First-principles data

- VBiO4 (space group No. 88), constrained to the InVO4 lattice: GW (G₀W₀@r2SCAN) calculated band-gap energy 2.57 eV
- SnSi2 (space group No. 141): HSE06 calculated minimum direct band gap 0.616 eV